Computed values

[optB88-vdW//rev-vdW-DF2] MoCl2* + H* → MoCl* + HCl* on the Mo/N-terminated β-Mo2N(001) surface (remark: this method puts whole depositions too far uphill): surface reaction energy ΔE, each adsorbate in its own cell = 2.30 eV
[r2SCAN+rVV10//rev-vdW-DF2] surface reaction Ru(CO)2_ads → Ru(CO)_ads + CO_ads over Ru(10-15) (remark: this method puts whole depositions too far uphill): surface reaction energy ΔE, each adsorbate in its own cell = -0.30 eV
[r2SCAN+rVV10//rev-vdW-DF2] Al–F scission in adsorbed Al(CH3CH(CH2)CH3)3F yielding surface-bound Al(CH3CH(CH2)CH3)3 and F fragments on Al/Rh-terminated RhAl(110) (remark: this method puts whole depositions too far uphill): surface reaction energy ΔE, each adsorbate in its own cell = 0.63 eV
[rev-vdW-DF2//r2SCAN+rVV10] F-terminated amorphous SiO2 (4.1 F nm⁻²), reaction F* + SiMe3(NMe2) → NMe2* + SiMe3F (SiMe3(NMe2) = (dimethylamino)trimethylsilane), slab cell with a surface area of 1.45 nm² (remark: not checked against measurements; one patch of a glass that a learned potential made; the slab has a lower form): energy change of reaction from isolated reactants to adsorbed products = -0.93 eV, energy of the separated products relative to the separated reactants = -0.56 eV, byproduct desorption energy, E_des = 0.38 eV